First-principles data

Compound; Space group; System; Method; Remark; Result
RuIr4; I4/m, No. 87; -; DFT (r2SCAN); -; K0 372 GPa
HfSb; P213; -; DFT (r2SCAN); -; "calculated density 11.29 g cm⁻³; formation energy ΔEcp relative to the most competing phases 12 meV/atom; cohesion energy 5.07 eV/atom; density of states at the Fermi energy 0.40 per eV per atom"
Zr3SnC2 (10-10) surface; P63/mmc, No. 194; -; DFT (r2SCAN); -; surface energy σ 1.81 J/m2
ScAlSeS2; Cmc21, No. 36; substitutional phosphorus on the sulfur site; r²SCAN+rVV10, against HSE06's band edges; relaxed again to a b axis 8% shorter than its try's; "EC − ED 2.14 eV; acceptor ionization energy ΔEA from the valence band edge 1.13 eV; min(ET − EV, EC − ET) for the deepest defect level 1.13 eV; acceptor-related photoluminescence band maximum ħω_max 0.84 eV; defect capture barrier Eb (classical) 0.29 eV"
Sr4H2O3; R-3m, No. 166; -; G0W0@r²SCAN (with r²SCAN's spin-orbit coupling added); -; "calculated direct bandgap Eg,dir (G0W0 with SOC) 5.11 eV; calculated difference between the direct and fundamental band gaps (G0W0+SOC) 0.94 eV"
HfNi2Pt; P4/mmm, No. 123; -; DFT (r2SCAN); -; K0 216 GPa
ordered In0.5Al0.5As; R3m, No. 160; -; r²SCAN+rVV10; -; "shear modulus G 35 GPa; Young's modulus E 90 GPa"
zirconium tetrachloride (ZrCl4); P21212, No. 18; scheme: MBD-FI, parts: layers; HSE06+TS (on r²SCAN+rVV10's structures); -; HSE06+TS exfoliation energy 14.1 meV/Å²
TaIr4Si; P21/m, No. 11; -; DFT (r2SCAN); -; net magnetic moment μ 0.00 μB/atom
NaSr3CdAsS3; R3m, No. 160; -; DFT (r2SCAN); -; formation enthalpy -1.77 eV/atom
KYZn4P4; P-3m1, No. 164; -; r²SCAN+rVV10; -; "calculated density 4.25 g cm⁻³; formation energy ΔEcp relative to the most competing phases -29 meV/atom; cohesion energy 3.35 eV/atom"
NaNiVO4 (0001) surface; R-3, No. 148; slab: large; DFT (r2SCAN); -; DFT-r2SCAN H2O adsorption energy -0.70 eV
FeRh2O4; I41/amd, No. 141; -; r²SCAN+U; -; "maximum local magnetic moment 3.33 μ_B; saturation magnetisation μ_0M_s 0.00 T; min(E_non-FM) − EFM -7 meV per magnetic atom"
HfTaW2C4; P-3m1; -; DFT (r2SCAN); -; net magnetic moment μ 0.00 μB/atom
W4O11Te2; I4/mmm, No. 139; -; DFT (r2SCAN); -; "calculated density 7.13 g cm⁻³; formation energy ΔEcp relative to the most competing phases 101 meV/atom; cohesion energy 5.91 eV/atom; density of states at the Fermi energy 0.20 per eV per atom"
CaMg2Zr3N6; P-3m1; -; DFT (r2SCAN); -; average volume per atom 12.1 Å^3/atom